First-principles data

r2SCAN run on tetragonal zirconium tetrafluoride (space group I4_1/amd) finished: density of states effective mass for electrons = 13 mₑ, CB effective density of states at 300 K = 1.1e+21 cm^-3, ΔE to next CB = 0.29 eV, hole effective mass mp* = 2.8 mₑ, hole DOS effective mass = 3.8 mₑ, hole effective density of states (Nv) at 300 K = 1.9e+20 cm^-3
r2SCAN+rVV10 run on monoclinic C11H9NO4 (space group P2_1) finished: density of states effective mass for electrons = 9.8 mₑ, CB effective density of states at 300 K = 7.7e+20 cm^-3, ΔE to next CB = 0.00 eV, hole effective mass mp* = 7.5 mₑ, hole DOS effective mass = 10 mₑ, hole effective density of states (Nv) at 300 K = 8.3e+20 cm^-3